ωB97X-D3(BJ) run on reaction GeH4(g) + SiH2Cl2(g) → GeH3SiHCl2(g) + H2(g) finished: distance between the Ge and H atoms of the reacting bond in the first reactant = 1.53 Å, MBO(Ge–H) for the reacting bond in the first reactant = 0.96, Hirshfeld charge of Ge in the first reactant = 0.24 e, length of the reacting H–Si bond in the second reactant = 1.47 Å, Mayer bond order (MBO) of the reactive H–Si bond in the second reactant = 0.94
ωB97X-D3(BJ) run on GeH3F + HF → GeH2F2 + H2 TS (protolysis, gas phase), on the S = 0 spin surface finished: Ge-H distance (breaking bond) = 1.80 Å, bond order (Mayer) of the Ge–H bond undergoing cleavage = 0.44, H-F distance (breaking bond) = 1.27 Å, bond order (Mayer) of the H–F bond undergoing cleavage = 0.30, length of the developing germanium–fluorine bond = 2.03 Å, Mayer bond order of the forming Ge-F bond = 0.46